| compound | system | functional | remark | bulk energy difference ΔE, parent phase minus monoclinic (P21/c) phase [meV per cation] |
|---|---|---|---|---|
| freestanding (100)-oriented nonpolar Pbcn Hf₀.₅Zr₀.₅O₂ thin film with a thickness of 6 cation layers | indexed using lattice parameters 4.9, 5.7 and 5.2 Å, Hf planes alternating with Zr planes, 1 O-to-NH exchange(s) per 30 Å² on each of the two surfaces | r²SCAN on r²SCAN+rVV10 geometries | not checked against measurements | 107.4 |
| a free-standing (010) film of 6 cation layers cut from non-polar orthorhombic (Pbcn) HfO2 | indexed on a 4.9 × 5.7 × 5.2 Å cell, with 2 H2O taken up on each face per 25 Å² cell | PBEsol on r²SCAN+rVV10 geometries | not checked against measurements | 133.1 |
| freestanding (100)-oriented nonpolar Pbcn ZrO₂ thin film with a thickness of 6 cation layers | indices for (a, b, c) = (5.0, 5.6, 5.2) Å, substitutional NH on O sites, 1 per 29 Å² on each side | LDA on r²SCAN+rVV10 geometries | not checked against measurements | 198.1 |